isolated neutral C–Te atom pair, lowest electronic state found, head-on collision, by centre-of-mass energy by scalar-relativistic PBE0 (remark: not checked against measurements) → minimum interatomic separation R<sub>min</sub> in a collision at 1000 eV 0.4336 Å, minimum interatomic separation R<sub>min</sub> in a collision at 3000 eV 0.2745 Å
an isolated pair of neutral Ge and Sn atoms, lowest electronic state found, head-on collision, by centre-of-mass energy by scalar-relativistic ωB97M-V (remark: not checked against measurements) → minimum interatomic separation R<sub>min</sub> in a collision at 1000 eV 0.647 Å, minimum interatomic separation R<sub>min</sub> in a collision at 3000 eV 0.4626 Å
isolated neutral Na–S atom pair, lowest electronic state found, head-on collision, by centre-of-mass energy by scalar-relativistic LDA (remark: not checked against measurements) → minimum interatomic separation R<sub>min</sub> in a collision at 1 eV 1.694 Å, minimum interatomic separation R<sub>min</sub> in a collision at 3 eV 1.583 Å, minimum interatomic separation R<sub>min</sub> in a collision at 10 eV 1.357 Å, minimum interatomic separation R<sub>min</sub> in a collision at 30 eV 1.071 Å, minimum interatomic separation R<sub>min</sub> in a collision at 100 eV 0.794 Å, minimum interatomic separation R<sub>min</sub> in a collision at 300 eV 0.588 Å
isolated neutral Nb–Tl atom pair, lowest electronic state found, head-on collision, by centre-of-mass energy by scalar-relativistic Hartree-Fock (remark: not checked against measurements; lacks spin-orbit coupling, which matters here) → minimum interatomic separation R<sub>min</sub> in a collision at 1 eV 2.365 Å, minimum interatomic separation R<sub>min</sub> in a collision at 3 eV 2.163 Å, minimum interatomic separation R<sub>min</sub> in a collision at 10 eV 1.881 Å, minimum interatomic separation R<sub>min</sub> in a collision at 30 eV 1.585 Å, minimum interatomic separation R<sub>min</sub> in a collision at 100 eV 1.256 Å
an isolated pair of neutral Lu and W atoms, lowest electronic state found, head-on collision, by centre-of-mass energy by scalar-relativistic Hartree-Fock (remark: not checked against measurements) → minimum interatomic separation R<sub>min</sub> in a collision at 300 eV 0.973 Å, minimum interatomic separation R<sub>min</sub> in a collision at 1000 eV 0.749 Å, minimum interatomic separation R<sub>min</sub> in a collision at 3000 eV 0.572 Å
an isolated pair of neutral He and Au atoms, lowest electronic state found, head-on collision, by centre-of-mass energy by scalar-relativistic LDA (remark: not checked against measurements) → minimum interatomic separation R<sub>min</sub> in a collision at 1 eV 1.607 Å, minimum interatomic separation R<sub>min</sub> in a collision at 3 eV 1.367 Å, minimum interatomic separation R<sub>min</sub> in a collision at 10 eV 1.124 Å, minimum interatomic separation R<sub>min</sub> in a collision at 30 eV 0.904 Å, minimum interatomic separation R<sub>min</sub> in a collision at 100 eV 0.670 Å, minimum interatomic separation R<sub>min</sub> in a collision at 300 eV 0.4796 Å
isolated neutral Rb–Pt atom pair, lowest electronic state found, head-on collision, by centre-of-mass energy by scalar-relativistic Hartree-Fock (remark: not checked against measurements; lacks spin-orbit coupling, which matters here) → minimum interatomic separation R<sub>min</sub> in a collision at 3 eV 1.982 Å, minimum interatomic separation R<sub>min</sub> in a collision at 10 eV 1.708 Å, minimum interatomic separation R<sub>min</sub> in a collision at 30 eV 1.463 Å, minimum interatomic separation R<sub>min</sub> in a collision at 100 eV 1.190 Å
isolated neutral La–W atom pair, lowest electronic state found, head-on collision, by centre-of-mass energy by scalar-relativistic MP2 (remark: not checked against measurements; lacks spin-orbit coupling, which matters here; less sure, as one determinant describes the pair poorly) → minimum interatomic separation R<sub>min</sub> in a collision at 300 eV 1.005 Å
isolated neutral Rh–Tl atom pair, lowest electronic state found, head-on collision, by centre-of-mass energy by scalar-relativistic MP2 (remark: not checked against measurements; lacks spin-orbit coupling, which matters here) → minimum interatomic separation R<sub>min</sub> in a collision at 30 eV 1.515 Å, minimum interatomic separation R<sub>min</sub> in a collision at 100 eV 1.252 Å
an isolated pair of neutral V and Cu atoms, lowest electronic state found, head-on collision, by centre-of-mass energy by scalar-relativistic ωB97M-V (remark: not checked against measurements) → minimum interatomic separation R<sub>min</sub> in a collision at 1 eV 1.784 Å, minimum interatomic separation R<sub>min</sub> in a collision at 3 eV 1.645 Å, minimum interatomic separation R<sub>min</sub> in a collision at 10 eV 1.413 Å, minimum interatomic separation R<sub>min</sub> in a collision at 30 eV 1.183 Å, minimum interatomic separation R<sub>min</sub> in a collision at 100 eV 0.935 Å, minimum interatomic separation R<sub>min</sub> in a collision at 300 eV 0.715 Å
an isolated pair of neutral B and Sb atoms, lowest electronic state found, head-on collision, by centre-of-mass energy by scalar-relativistic LDA (remark: not checked against measurements) → minimum interatomic separation R<sub>min</sub> in a collision at 1000 eV 0.4017 Å, minimum interatomic separation R<sub>min</sub> in a collision at 3000 eV 0.2541 Å
isolated neutral Ca–Re atom pair, lowest electronic state found, head-on collision, by centre-of-mass energy by scalar-relativistic r²SCAN (remark: not checked against measurements) → minimum interatomic separation R<sub>min</sub> in a collision at 300 eV 0.843 Å, minimum interatomic separation R<sub>min</sub> in a collision at 1000 eV 0.615 Å, minimum interatomic separation R<sub>min</sub> in a collision at 3000 eV 0.4373 Å